Computed values

Ce4Rh4Si3 (space group C2/c); r2SCAN; log moment slope with log volume: 1.98; hydrostatic bulk modulus: 87.4 GPa
V₃SnC (space group Cmcm, no. 63); r2SCAN; log moment slope with log volume: 6.00; hydrostatic bulk modulus: 133 GPa
Ti₂Ni₃Rh₃ (space group Pmmm, no. 47); r2SCAN; log moment slope with log volume: 2.05; hydrostatic bulk modulus: 223 GPa
V2S3 (space group P-1); r2SCAN; log moment slope with log volume: 0.85; hydrostatic bulk modulus: 72.4 GPa
CrRhTiO₆ (space group P4₂nm, no. 102); r2SCAN+U; log moment slope with log volume: 1.41; hydrostatic bulk modulus: 238 GPa
Ni₄Pt (space group I4/m, no. 87); r2SCAN; log moment slope with log volume: 0.76; hydrostatic bulk modulus: 224 GPa
Y5Pd2Zn (space group I4/mcm); r2SCAN; log moment slope with log volume: 0.52; hydrostatic bulk modulus: 61.4 GPa
La₃MnCo₈ (space group R3m, no. 160); r2SCAN; log moment slope with log volume: 0.85; hydrostatic bulk modulus: 89.0 GPa
MnInAlF₆ (space group P312, no. 149); r2SCAN+U; log moment slope with log volume: 0.00; hydrostatic bulk modulus: 36.1 GPa
V₂Fe₃Rh₃ (space group Pmmm, no. 47); r2SCAN; log moment slope with log volume: 1.21; hydrostatic bulk modulus: 191 GPa
Co5Ga4Ge (space group P4/mmm); r2SCAN; log moment slope with log volume: 2.16; hydrostatic bulk modulus: 180 GPa
VMn₂B₄ (space group Immm, no. 71); r2SCAN; log moment slope with log volume: 1.44; hydrostatic bulk modulus: 253 GPa
Fe₂AsTe₃ (space group Pm, no. 6); r2SCAN; log moment slope with log volume: 4.87; hydrostatic bulk modulus: 80.7 GPa
Ba₂La₃Sn₄ (space group P2₁/c, no. 14); r2SCAN; log moment slope with log volume: 0.90; hydrostatic bulk modulus: 41.8 GPa
Ti4SiBi2 (space group I4/mcm); r2SCAN; log moment slope with log volume: 3.65; hydrostatic bulk modulus: 86.0 GPa
TaV2Ge6 (space group C222); r2SCAN; log moment slope with log volume: 6.67; hydrostatic bulk modulus: 148 GPa
LaFe4Al8 (space group I4/mmm); r2SCAN; log moment slope with log volume: 1.39; hydrostatic bulk modulus: 106 GPa
La6HfO12 (space group R-3); r2SCAN; log moment slope with log volume: 0.23; hydrostatic bulk modulus: 133 GPa
ErMn₂Si₂ (space group I4/mmm, no. 139); r2SCAN (remark: 4f moments left out); log moment slope with log volume: 1.01; hydrostatic bulk modulus: 132 GPa
MnPt7Si2 (space group I4/mmm); r2SCAN; log moment slope with log volume: 0.26; hydrostatic bulk modulus: 223 GPa
La₂MnCo₃As₄ (space group P-4m2, no. 115); r2SCAN; log moment slope with log volume: 0.89; hydrostatic bulk modulus: 99.1 GPa